formula	case	functional	remark	domain wall formation energy per unit area [mJ/m²]
180° ferroelectric domain wall parallel to (010) in the polar orthorhombic (Pca2_1) phase of Zr₀.₈₂₁Ti₀.₁₇₉O₂	with the tetragonal pattern reversed and the polar layers in register, which is locally Pbca, one random arrangement of 168 sites	HSE06 on r2SCAN+rVV10 geometries	not checked against measurements	40